Relaxed structures from a DFT study of interstitial C near the interface of SiO2 on the polar faces of 4H-SiC (model 3)

They can include metastable forms and reference structures, such as a clean host or a free molecule. Learned potentials proposed many of the starting structures, and made any amorphous part.

A periodic cell (C92H8O62Si119), relaxed in r2SCAN:
281
Lattice="11.0972 0 0 -0.4268 11.089 0 -0.2774 0.1456 26.3739" pbc="T T T"
C 4.12 4.492 0.592
C 3.272 7.481 0.585
C 0.033 0.05 0.73
C 8.027 0.786 0.657
C 5.025 1.522 0.682
C 1.954 2.182 0.733
C 10.123 3.009 0.712
C 7.131 3.761 0.665
C 1.15 5.219 0.727
C 6.308 6.706 0.744
C 5.506 9.642 0.663
C 9.293 5.963 0.78
C 0.328 8.171 0.774
C 8.504 8.983 0.806
C 2.411 10.407 0.824
Si 3.711 2.748 1.218
Si 9.766 1.26 1.259
Si 6.733 2.024 1.295
Si 0.72 3.495 1.317
Si 8.844 4.239 1.307
Si 5.846 4.978 1.29
Si 2.861 5.735 1.251
Si 8.024 7.202 1.325
Si 5.01 7.939 1.29
Si 4.185 10.881 1.265
Si -0.11 6.454 1.351
Si 2.023 8.656 1.359
Si 10.224 9.444 1.389
Si 7.168 10.183 1.358
Si 1.619 0.542 1.601
C 3.716 2.756 3.148
C 9.722 1.273 3.185
C 6.72 2.018 3.185
C 0.739 3.494 3.211
C 8.848 4.232 3.201
C 5.853 4.977 3.179
C 2.878 5.726 3.162
C -0.105 6.457 3.235
C 8.01 7.214 3.211
C 5.004 7.939 3.185
C 2.032 8.664 3.246
C 7.158 10.162 3.229
C 4.163 10.885 3.182
C 10.168 9.424 3.266
C 1.607 0.54 3.391
Si 6.293 0.295 3.837
Si 8.432 2.506 3.825
Si 5.43 3.252 3.804
Si 2.451 3.996 3.809
Si 10.558 4.732 3.844
Si 7.572 5.473 3.821
Si 4.577 6.212 3.815
Si 6.719 8.43 3.834
Si 3.736 9.167 3.846
Si 3.336 1.042 3.868
Si 0.303 1.788 3.889
Si 1.603 6.941 3.853
Si 9.717 7.695 3.862
Si 0.758 9.885 3.928
Si 8.872 10.65 3.861
C 6.291 0.291 5.733
C 8.428 2.509 5.727
C 5.434 3.252 5.704
C 2.454 3.994 5.714
C 10.564 4.735 5.738
C 7.574 5.473 5.717
C 4.581 6.213 5.712
C 1.602 6.949 5.746
C 6.717 8.426 5.727
C 3.732 9.171 5.742
C 3.32 1.036 5.754
C 0.311 1.78 5.769
C 9.708 7.695 5.752
C 0.748 9.901 5.8
C 8.86 10.646 5.755
Si 6.713 2.02 6.345
Si 3.732 2.763 6.348
Si 8.857 4.24 6.349
Si 5.864 4.981 6.329
Si 1.602 0.549 6.396
Si 9.704 1.282 6.377
Si 0.748 3.504 6.364
Si 2.879 5.717 6.353
Si -0.109 6.465 6.367
Si 7.999 7.197 6.359
Si 5.011 7.935 6.352
Si 2.028 8.671 6.387
Si 10.133 9.413 6.402
Si 7.147 10.146 6.364
Si 4.163 10.89 6.378
C 6.708 2.018 8.23
C 3.722 2.755 8.226
C 0.75 3.498 8.248
C 8.866 4.245 8.234
C 5.865 4.983 8.212
C 2.873 5.72 8.247
C 8.001 7.199 8.247
C 5.01 7.936 8.237
C 1.596 0.55 8.295
C 9.707 1.278 8.255
C -0.11 6.478 8.253
C 2.017 8.681 8.271
C 10.134 9.416 8.296
C 7.147 10.138 8.253
C 4.151 10.887 8.265
Si 7.152 3.751 8.837
Si 4.163 4.465 8.831
Si 10.979 0.054 8.928
Si 7.997 0.781 8.859
Si 4.991 1.532 8.878
Si 2.031 2.28 8.914
Si 10.14 3.001 8.877
Si 1.142 5.226 8.86
Si 9.286 5.978 8.882
Si 6.295 6.709 8.867
Si 3.302 7.463 8.865
Si 0.32 8.192 8.935
Si 8.431 8.912 8.918
Si 5.436 9.656 8.888
Si 2.446 10.397 8.921
C 7.988 0.774 10.728
C 7.157 3.757 10.703
C 4.167 4.45 10.707
C 1.128 5.226 10.739
C 10.971 0.06 10.839
C 4.974 1.535 10.772
C 2.034 2.285 10.834
C 10.148 2.996 10.763
C 9.306 5.985 10.774
C 6.297 6.711 10.752
C 3.294 7.475 10.752
C 8.44 8.902 10.833
C 5.43 9.648 10.776
C 2.439 10.395 10.828
C 0.326 8.204 10.864
Si 2.864 5.7 11.164
Si 6.708 2.026 11.29
Si 8.876 4.248 11.329
Si 5.862 4.982 11.322
Si 1.592 0.553 11.449
Si 9.654 1.293 11.418
Si 0.745 3.517 11.433
Si 8.004 7.157 11.448
Si 5.008 7.913 11.414
Si 7.143 10.145 11.386
Si 4.156 10.887 11.411
Si 3.737 2.784 11.492
Si -0.089 6.475 11.461
Si 2.037 8.675 11.503
Si 10.133 9.433 11.514
C 3.224 5.786 12.884
C 6.701 2.005 13.1
C 5.863 4.964 13.136
C 8.911 4.26 13.158
C 1.591 0.578 13.336
C 9.6 1.306 13.328
C 0.718 3.522 13.341
C 5.041 7.924 13.298
C 7.14 10.136 13.255
C 4.17 10.889 13.305
C -0.064 6.48 13.391
C 8.003 7.115 13.378
C 3.755 2.801 13.522
C 2.077 8.677 13.475
C 10.137 9.457 13.477
Si 6.313 0.344 13.779
Si 0.213 1.778 13.853
Si 8.277 2.653 13.865
Si 5.644 3.303 13.927
Si 10.518 4.758 13.921
Si 7.527 5.256 13.915
Si 6.744 8.397 13.866
Si 3.337 1.02 13.961
Si 4.698 6.176 13.958
Si 9.688 7.682 14.018
Si 3.858 9.162 14.008
Si 8.769 10.68 13.998
Si 0.786 9.976 14.07
C 2.854 5.644 14.229
Si 2.316 3.825 14.29
Si 1.526 7.043 14.253
C 7.179 3.714 15.133
O 6.43 0.575 15.396
O -0.014 1.761 15.462
O 5.347 6.053 15.509
H 9.674 7.645 15.498
O 6.75 8.412 15.492
O 3.348 0.824 15.59
O 10.306 4.843 15.562
O 4.221 9.141 15.646
O 8.455 10.737 15.633
O 0.974 10.188 15.715
O 1.967 3.396 15.856
O 1.397 7.367 15.859
H 7.195 3.706 16.218
Si 5.579 8.819 16.535
Si 7.111 11.16 16.461
Si 0.849 2.46 16.625
Si 1.919 11.171 16.624
Si 4.864 6.138 17.041
Si 10.573 4.818 17.158
O 3.276 6.014 17.171
Si 1.853 6.721 17.282
O 6.298 10.04 17.327
O 1.526 1.246 17.426
O 7.911 1.269 17.463
O -0.184 3.281 17.559
O 0.797 5.583 17.627
O 5.304 7.612 17.576
O 2.722 10.455 17.817
O 5.494 4.926 17.882
O 9.402 5.549 18.008
O 1.866 7.712 18.556
Si 7.601 1.696 18.97
O 7.032 3.206 19.041
Si 5.712 4.116 19.253
Si 2.589 10.498 19.432
Si 9.629 6.26 19.466
O 10.507 7.638 19.46
O 4.458 3.164 19.636
O 6.536 0.694 19.692
O 8.995 1.631 19.795
Si 0.911 8.181 19.788
O 3.847 9.599 19.931
O 1.17 9.791 19.852
O 3.072 0.915 20.048
O 8.161 6.634 20.005
O 10.407 5.148 20.37
O 5.966 5.192 20.432
O 5.883 7.854 20.539
Si 3.843 2.159 20.761
Si 6.773 6.537 20.82
Si 4.78 8.918 21.06
Si 6.281 0.592 21.302
O 1.31 7.617 21.258
Si 9.047 1.692 21.402
O 5.02 1.525 21.678
O 2.913 3.026 21.754
Si 10.356 4.482 21.841
O 5.589 10.149 21.76
O 9.401 3.185 21.87
O 10.126 0.654 21.997
O 7.601 1.225 21.994
O 2.791 5.684 22.1
O 3.802 8.117 22.059
Si 2.463 7.258 22.334
O 7.137 6.408 22.395
O 0.696 4.119 22.453
Si 2.298 4.234 22.627
O 9.67 5.572 22.797
O 8.739 9.628 23.246
Si 9.501 11.049 23.435
Si 8.28 6.001 23.45
O 2.011 7.577 23.892
O -0.126 11.009 24.101
O 2.716 4.173 24.207
O 8.683 7.28 24.334
Si 8.059 8.74 24.417
O 9.032 0.827 24.456
O 7.789 4.902 24.499
O 6.452 8.61 24.511
O 5.29 4.136 24.595
O 7.143 2.425 24.653
O 3.96 9.105 24.681
O 5.961 11.097 24.653
O 4.086 6.402 24.754
Si 3.924 4.818 25.1
Si 3.175 7.725 25.061
Si 7.593 0.986 25.179
Si 6.765 3.873 25.187
Si 5.387 9.669 25.182
Si 0.82 0.387 25.549
O 1.359 1.962 25.686
O 8.529 9.454 25.781
O 1.744 10.543 25.773
H 4.756 1.65 25.957
H 9.877 3.178 25.987
H 0.819 5.36 26.002
H 6.046 6.851 26.023
H 9.053 6.121 26.066
H 0.051 8.327 26.05

A periodic cell (C92H8O62Si119), relaxed in r2SCAN:
281
Lattice="11.0972 0 0 -0.4268 11.089 0 -0.2774 0.1456 26.3739" pbc="T T T"
C 4.124 4.495 0.584
C 3.289 7.484 0.604
C 0.042 0.053 0.726
C 8.035 0.79 0.653
C 5.032 1.525 0.679
C 1.963 2.184 0.731
C 10.133 3.013 0.705
C 7.136 3.764 0.657
C 1.161 5.223 0.725
C 6.317 6.71 0.743
C 5.516 9.646 0.665
C 9.303 5.969 0.768
C 0.342 8.174 0.771
C 8.515 8.984 0.8
C 2.42 10.41 0.823
Si 3.719 2.751 1.216
Si 9.776 1.264 1.253
Si 6.74 2.027 1.292
Si 0.73 3.498 1.314
Si 8.852 4.243 1.297
Si 5.852 4.982 1.284
Si 2.871 5.736 1.256
Si -0.099 6.457 1.346
Si 8.035 7.205 1.323
Si 5.024 7.943 1.299
Si 4.193 10.885 1.266
Si 2.034 8.66 1.364
Si 10.235 9.446 1.385
Si 7.18 10.186 1.353
Si 1.629 0.544 1.6
C 3.725 2.759 3.145
C 9.733 1.275 3.178
C 6.729 2.02 3.179
C 0.75 3.497 3.207
C 8.857 4.236 3.192
C 5.861 4.979 3.174
C 2.888 5.728 3.164
C -0.094 6.459 3.23
C 8.02 7.216 3.209
C 5.016 7.941 3.188
C 2.043 8.666 3.247
C 7.17 10.163 3.224
C 4.172 10.887 3.181
C 10.181 9.425 3.262
C 1.618 0.542 3.389
Si 6.304 0.297 3.833
Si 8.442 2.507 3.815
Si 5.44 3.255 3.8
Si 2.461 3.999 3.81
Si 10.568 4.735 3.838
Si 7.579 5.474 3.815
Si 4.588 6.214 3.816
Si 6.729 8.432 3.834
Si 3.747 9.169 3.847
Si 3.347 1.046 3.868
Si 0.314 1.791 3.886
Si 1.613 6.943 3.854
Si 9.729 7.695 3.859
Si 0.77 9.886 3.928
Si 8.883 10.651 3.854
C 6.302 0.292 5.727
C 8.439 2.507 5.713
C 5.445 3.254 5.7
C 2.464 3.998 5.713
C 10.574 4.737 5.732
C 7.58 5.474 5.711
C 4.591 6.216 5.711
C 1.614 6.95 5.745
C 9.721 7.694 5.749
C 6.724 8.427 5.726
C 3.743 9.172 5.742
C 8.871 10.644 5.747
C 3.332 1.042 5.754
C 0.323 1.782 5.765
C 0.763 9.899 5.8
Si 6.727 2.02 6.334
Si 8.864 4.239 6.334
Si 5.869 4.983 6.332
Si 8.009 7.199 6.35
Si 1.614 0.549 6.391
Si 9.715 1.28 6.366
Si 3.744 2.772 6.35
Si 0.758 3.509 6.362
Si 2.891 5.721 6.356
Si -0.094 6.463 6.368
Si 5.017 7.935 6.358
Si 2.044 8.669 6.394
Si 10.146 9.412 6.397
Si 7.159 10.147 6.358
Si 4.173 10.892 6.373
C 9.716 1.274 8.241
C 6.723 2.016 8.217
C 3.735 2.771 8.229
C 0.76 3.504 8.246
C 8.868 4.241 8.212
C 5.864 4.985 8.217
C 2.887 5.726 8.246
C 8.012 7.201 8.232
C 5.011 7.933 8.249
C 7.158 10.138 8.246
C 1.609 0.548 8.286
C -0.09 6.473 8.257
C 2.039 8.676 8.283
C 10.148 9.416 8.289
C 4.162 10.889 8.258
Si 7.153 3.752 8.822
Si 10.991 0.056 8.919
Si 8.009 0.779 8.854
Si 5.004 1.538 8.858
Si 2.044 2.279 8.899
Si 10.142 2.998 8.853
Si 4.154 4.486 8.869
Si 1.182 5.229 8.875
Si 9.294 5.971 8.852
Si 6.308 6.71 8.857
Si 3.306 7.443 8.91
Si 0.338 8.195 8.931
Si 8.445 8.912 8.906
Si 5.447 9.657 8.877
Si 2.458 10.397 8.92
C 8 0.766 10.73
C 4.99 1.543 10.736
C 10.136 2.984 10.727
C 7.149 3.756 10.686
C 9.304 5.969 10.726
C 6.315 6.717 10.74
C -0.114 0.063 10.83
C 2.046 2.283 10.801
C 4.141 4.49 10.76
C 1.174 5.219 10.757
C 3.296 7.442 10.826
C 8.459 8.901 10.821
C 5.443 9.653 10.765
C 2.453 10.398 10.832
C 0.348 8.201 10.856
Si 6.716 2.024 11.274
Si 8.869 4.236 11.3
Si 5.861 4.988 11.302
Si 1.602 0.569 11.436
Si 9.664 1.291 11.423
Si 0.728 3.496 11.379
Si 2.854 5.704 11.424
Si -0.091 6.443 11.388
Si 8.032 7.15 11.416
Si 5.024 7.923 11.387
Si 7.157 10.133 11.384
Si 4.178 10.909 11.381
Si 3.752 2.784 11.464
Si 2.051 8.683 11.523
Si 10.158 9.432 11.495
C 6.704 2.013 13.083
C 8.87 4.23 13.116
C 5.806 5.011 13.127
C 0.676 3.474 13.233
C -0.077 6.372 13.237
C 1.597 0.63 13.322
C 2.766 5.662 13.34
C 8.062 7.097 13.343
C 5.029 7.904 13.27
C 7.147 10.103 13.267
C 4.222 10.952 13.258
C 9.603 1.29 13.358
C 3.767 2.801 13.44
C 2.144 8.867 13.534
C 10.181 9.453 13.452
Si 6.351 0.361 13.773
Si 4.559 6.162 13.844
Si 6.771 8.332 13.845
Si 3.357 1.058 13.923
Si 0.217 1.814 13.85
Si 8.261 2.657 13.857
Si 5.613 3.308 13.883
Si 10.519 4.725 13.861
Si 7.524 5.256 13.872
Si 9.791 7.638 13.945
Si 2.309 3.965 14.017
Si 3.958 9.277 13.966
Si 8.792 10.646 13.986
C 1.241 5.995 14.059
Si 0.778 10.086 14.078
Si 1.905 7.473 14.647
C 7.132 3.731 15.101
O 6.502 0.567 15.393
H 9.888 7.592 15.428
O 3.396 0.805 15.545
O 0.077 1.971 15.471
O 10.113 4.822 15.481
O 4.681 5.946 15.471
O 6.752 8.168 15.473
O 2.139 3.613 15.648
O 4.387 9.286 15.57
O 8.504 10.655 15.627
O 0.894 10.323 15.731
H 7.142 3.733 16.186
O 2.307 7.77 16.177
Si 7.166 11.097 16.448
Si 1.056 2.732 16.511
Si 5.623 8.735 16.489
Si 2.334 0.201 16.607
Si 10.583 5.044 17.007
Si 4.68 6.026 17.078
O 0.584 6.201 17.143
O 1.69 1.505 17.346
O 6.4 9.917 17.281
O 7.956 1.196 17.462
O 0.181 3.663 17.506
Si 1.984 6.844 17.497
O 5.172 7.531 17.477
O 3.184 5.79 17.641
O 5.557 4.862 17.752
O 2.592 10.493 17.825
O 9.418 5.591 17.996
O 1.901 7.634 18.885
Si 7.619 1.66 18.95
O 7.051 3.173 18.995
Si 5.728 4.087 19.164
Si 2.53 10.534 19.444
O 4.467 3.146 19.55
Si 9.595 6.295 19.46
O 10.456 7.688 19.508
O 6.543 0.669 19.668
O 9.006 1.609 19.784
Si 0.827 8.231 19.948
O 3.813 9.646 19.904
O 1.12 9.833 19.912
O 8.113 6.66 19.972
O 3.025 0.954 20.052
O 5.938 5.195 20.323
O 10.39 5.184 20.354
O 5.795 7.837 20.55
Si 3.84 2.196 20.717
Si 6.722 6.531 20.784
Si 4.713 8.939 21.051
Si 6.267 0.593 21.278
Si 9.042 1.689 21.392
O 1.125 7.725 21.457
O 5.018 1.552 21.627
O 2.95 3.117 21.699
O 5.55 10.157 21.744
O 9.385 3.192 21.832
Si 10.342 4.489 21.815
O 10.128 0.667 22
O 7.593 1.217 21.973
O 3.689 8.194 22.048
O 2.71 5.762 22.095
O 0.685 4.112 22.416
O 7.098 6.355 22.352
Si 2.375 7.321 22.402
Si 2.284 4.28 22.598
O 9.649 5.564 22.779
O 8.743 9.638 23.24
Si 8.251 5.991 23.418
Si 9.506 11.057 23.436
O 1.987 7.596 23.976
O -0.119 11.016 24.099
O 2.712 4.203 24.175
O 8.655 7.278 24.287
Si 8.059 8.744 24.404
O 9.035 0.833 24.454
O 7.772 4.906 24.486
O 6.452 8.622 24.502
O 7.142 2.428 24.645
O 5.28 4.13 24.588
O 3.966 9.109 24.692
O 5.962 11.105 24.652
O 4.092 6.412 24.752
Si 3.92 4.825 25.09
Si 3.188 7.732 25.098
Si 7.596 0.992 25.177
Si 6.758 3.874 25.181
Si 5.392 9.677 25.185
Si 0.83 0.391 25.547
O 1.37 1.966 25.682
O 8.545 9.438 25.773
O 1.754 10.547 25.771
H 4.762 1.652 25.954
H 9.89 3.181 25.981
H 0.835 5.365 26
H 6.053 6.86 26.022
H 0.07 8.333 26.047
H 9.061 6.131 26.054

A periodic cell (C92H8O62Si119, charge +2), relaxed in r2SCAN:
281
Lattice="11.0972 0 0 -0.4268 11.089 0 -0.2774 0.1456 26.3739" pbc="T T T"
C 4.131 4.497 0.591
C 3.283 7.486 0.596
C 0.043 0.056 0.734
C 8.038 0.789 0.659
C 5.037 1.528 0.686
C 1.965 2.186 0.737
C 10.136 3.014 0.715
C 7.143 3.765 0.667
C 1.163 5.224 0.732
C 6.319 6.711 0.749
C 5.514 9.647 0.668
C 9.306 5.969 0.78
C 0.341 8.176 0.779
C 8.515 8.984 0.807
C 2.42 10.413 0.829
Si 3.723 2.754 1.214
Si 9.777 1.265 1.254
Si 6.745 2.029 1.291
Si 0.733 3.5 1.316
Si 8.856 4.244 1.302
Si 5.858 4.982 1.285
Si 2.874 5.739 1.251
Si -0.097 6.459 1.349
Si 8.037 7.206 1.324
Si 5.021 7.944 1.29
Si 4.196 10.887 1.263
Si 2.035 8.661 1.361
Si 10.235 9.449 1.385
Si 7.18 10.187 1.352
Si 1.63 0.547 1.602
C 9.737 1.279 3.19
C 6.735 2.023 3.189
C 3.73 2.763 3.153
C 0.755 3.501 3.218
C 8.864 4.239 3.205
C 5.868 4.982 3.183
C 2.893 5.731 3.17
C -0.088 6.462 3.241
C 8.026 7.218 3.218
C 5.019 7.944 3.192
C 7.173 10.167 3.231
C 4.176 10.891 3.187
C 2.046 8.67 3.254
C 10.183 9.429 3.271
C 1.621 0.547 3.398
Si 6.308 0.301 3.83
Si 8.447 2.511 3.819
Si 5.445 3.257 3.798
Si 2.467 4.002 3.807
Si 10.574 4.738 3.841
Si 7.587 5.477 3.815
Si 4.593 6.217 3.811
Si 6.735 8.435 3.828
Si 3.751 9.173 3.841
Si 3.351 1.05 3.864
Si 0.318 1.796 3.888
Si 1.619 6.946 3.851
Si 9.735 7.699 3.858
Si 0.773 9.891 3.925
Si 8.887 10.657 3.854
C 6.309 0.297 5.735
C 8.445 2.515 5.731
C 5.451 3.258 5.71
C 2.472 4.002 5.726
C 10.584 4.742 5.748
C 7.592 5.478 5.723
C 4.598 6.22 5.72
C 6.737 8.432 5.731
C 3.749 9.178 5.747
C 3.336 1.046 5.761
C 0.33 1.791 5.78
C 1.621 6.955 5.757
C 9.732 7.699 5.761
C 0.767 9.908 5.807
C 8.879 10.652 5.758
Si 6.731 2.024 6.333
Si 3.75 2.772 6.344
Si 8.876 4.245 6.34
Si 5.881 4.986 6.32
Si 2.898 5.724 6.348
Si 8.021 7.203 6.347
Si 5.03 7.943 6.34
Si 1.62 0.558 6.389
Si 9.722 1.289 6.37
Si 0.768 3.516 6.366
Si -0.086 6.468 6.368
Si 2.047 8.679 6.381
Si 10.152 9.419 6.394
Si 7.167 10.153 6.351
Si 4.179 10.899 6.367
C 6.726 2.021 8.231
C 3.74 2.767 8.242
C 8.888 4.25 8.238
C 5.885 4.987 8.222
C 8.028 7.205 8.246
C 5.032 7.946 8.24
C 1.614 0.559 8.303
C 9.727 1.286 8.261
C 0.774 3.514 8.275
C 2.898 5.729 8.267
C -0.08 6.478 8.278
C 2.037 8.688 8.283
C 10.155 9.423 8.3
C 7.169 10.147 8.251
C 4.167 10.898 8.267
Si 8.016 0.789 8.849
Si 7.176 3.75 8.819
Si 4.183 4.476 8.83
Si 6.323 6.717 8.84
Si 10.997 0.061 8.921
Si 5.01 1.54 8.868
Si 2.05 2.285 8.913
Si 10.161 3.007 8.871
Si 1.181 5.237 8.884
Si 9.31 5.981 8.871
Si 3.325 7.473 8.853
Si 0.337 8.2 8.93
Si 8.451 8.921 8.903
Si 5.457 9.673 8.864
Si 2.463 10.408 8.913
C 8.003 0.782 10.73
C 7.186 3.75 10.694
C 4.19 4.467 10.745
C 6.328 6.72 10.733
C -0.112 0.067 10.845
C 4.989 1.543 10.777
C 2.051 2.289 10.85
C 10.172 3.002 10.77
C 1.196 5.246 10.832
C 9.332 5.985 10.775
C 3.327 7.49 10.771
C 8.456 8.911 10.831
C 5.451 9.674 10.762
C 2.452 10.403 10.833
C 0.34 8.21 10.873
Si 2.941 5.744 11.18
Si 6.722 2.026 11.287
Si 8.899 4.247 11.312
Si 5.915 4.982 11.267
Si 5.053 7.95 11.345
Si 1.602 0.557 11.45
Si 9.667 1.296 11.412
Si 0.76 3.507 11.443
Si 8.032 7.167 11.42
Si 7.162 10.155 11.373
Si 4.167 10.896 11.402
Si 3.75 2.778 11.486
Si -0.08 6.49 11.469
Si 2.043 8.692 11.492
Si 10.144 9.442 11.507
C 6.696 2.006 13.105
C 8.916 4.246 13.146
C 5.897 4.953 13.095
C 3.187 5.798 13.078
C 5.054 7.943 13.235
C 1.589 0.584 13.347
C 9.58 1.297 13.332
C 7.137 10.138 13.253
C 4.176 10.879 13.304
C 0.686 3.49 13.363
C -0.113 6.484 13.414
C 8.003 7.114 13.358
C 2.068 8.69 13.474
C 10.133 9.46 13.479
C 3.767 2.78 13.553
Si 6.314 0.343 13.791
Si 6.769 8.409 13.846
Si 0.181 1.741 13.878
Si 8.271 2.648 13.866
Si 5.648 3.296 13.939
Si 10.492 4.745 13.948
Si 7.573 5.255 13.902
Si 4.92 6.238 13.85
Si 3.343 0.985 13.986
Si 9.653 7.704 14.034
Si 3.847 9.166 13.999
Si 8.763 10.672 14.008
C 2.449 5.509 14.074
Si 0.768 9.998 14.081
Si 2.268 3.624 14.327
Si 1.387 7.163 14.278
C 7.17 3.74 15.128
O 6.435 0.565 15.404
O 4.929 5.976 15.434
O -0.056 1.74 15.482
H 9.636 7.662 15.513
O 6.699 8.284 15.463
O 3.331 0.794 15.611
O 10.241 4.82 15.573
O 4.215 9.108 15.619
O 8.44 10.685 15.634
O 0.951 10.178 15.72
O 1.934 3.342 15.896
O 1.432 7.377 15.879
H 7.185 3.727 16.214
Si 5.559 8.761 16.521
Si 7.106 11.126 16.478
Si 0.784 2.422 16.675
Si 1.895 11.147 16.656
Si 4.732 6.068 17.052
Si 10.479 4.803 17.184
O 3.163 5.939 17.268
Si 1.776 6.719 17.348
O 6.296 9.969 17.295
O 1.481 1.212 17.448
O 7.92 1.219 17.476
O 5.253 7.529 17.515
O -0.244 3.27 17.575
O 0.693 5.6 17.605
O 5.449 4.846 17.78
O 2.694 10.424 17.833
O 9.316 5.544 18.019
O 1.807 7.715 18.593
Si 7.595 1.68 18.98
O 7.01 3.188 18.977
Si 5.684 4.083 19.2
Si 9.58 6.258 19.488
O 10.462 7.635 19.467
Si 2.562 10.488 19.461
O 4.434 3.137 19.591
O 6.529 0.679 19.689
O 8.985 1.647 19.8
Si 0.851 8.191 19.837
O 3.824 9.59 19.935
O 1.133 9.796 19.871
O 3.044 0.914 20.043
O 8.12 6.644 20.024
O 10.383 5.129 20.344
O 5.92 5.201 20.334
O 5.834 7.838 20.556
Si 3.823 2.16 20.75
Si 6.723 6.519 20.822
Si 4.748 8.918 21.084
Si 6.267 0.589 21.307
O 1.253 7.623 21.296
Si 9.038 1.695 21.414
O 5.006 1.531 21.658
O 2.905 3.051 21.727
Si 10.344 4.484 21.834
O 5.567 10.15 21.765
O 9.39 3.188 21.878
O 10.119 0.654 21.996
O 7.587 1.227 21.991
O 2.77 5.704 22.102
O 3.75 8.144 22.078
O 0.686 4.131 22.447
O 7.076 6.328 22.39
Si 2.425 7.269 22.362
Si 2.289 4.245 22.623
O 9.649 5.598 22.751
O 8.742 9.63 23.248
Si 8.258 5.985 23.433
Si 9.504 11.05 23.438
O 1.988 7.582 23.922
O -0.12 11.017 24.102
O 2.726 4.174 24.198
O 8.648 7.271 24.308
Si 8.054 8.739 24.412
O 9.034 0.83 24.457
O 7.826 4.877 24.499
O 6.446 8.616 24.51
O 5.306 4.163 24.593
O 7.127 2.42 24.656
O 3.954 9.113 24.692
O 5.96 11.1 24.657
O 4.08 6.412 24.754
Si 3.931 4.826 25.093
Si 3.171 7.733 25.071
Si 7.595 0.987 25.177
Si 6.776 3.875 25.185
Si 5.384 9.674 25.182
Si 0.83 0.393 25.547
O 1.371 1.968 25.692
O 8.541 9.438 25.781
O 1.752 10.548 25.78
H 4.768 1.655 25.96
H 9.892 3.186 25.99
H 0.833 5.365 26.007
H 6.057 6.859 26.027
H 9.064 6.13 26.065
H 0.067 8.332 26.054
